{"compound": "tetragonal Pb2Hg2ZnTe5", "space_group": "No. 119", "method": "mTASK", "hole effective mass mh* harmonically averaged over directions [mₑ]": 0.531}